TiZrN2 (space group P-6m2), +2% (10-10) biaxial strain / revTPSS / DOS near EF (about ±0.2 eV) 0.291 states/eV per atom / mean Fermi velocity ⟨vF⟩ 5.209 10⁵ m/s
Mo3ZrNb2N6 (space group P3m1) / DFT (PBEsol) / DOS near EF (about ±0.4 eV) 0.552 states/eV per atom
SnGe (space group I-4m2) / DFT (PBE) / DOS near EF (about ±0.2 eV) 0.427 states/eV per atom
Al4TeSeS2 (space group P3m1) / PBE+D3(BJ) / theoretical density 3.240 g/cm³ / average nearest-neighbor distance 2.440 Å / lattice parameter a 3.726 Å / c-axis lattice parameter 32.27 Å / average of the 4 shortest interatomic distances from the Al site 2.474 Å